r²SCAN+rVV10 run on unsupported (011) nanosheet comprising 8 cationic layers of m-Hf0.5Zr0.5O2 (P21/c), Hf and Zr in alternate planes, with 1 HCl taken up on each face per 38 Å² cell (remark: not checked against measurements; sensitive to the arrangement of H) finished: layer-averaged cation Bader charge (cation layer 7, numbered from the side with the higher vacuum level) = 2.66 e, layer-averaged cation Bader charge (cation layer 8, numbered from the side with the higher vacuum level) = 2.63 e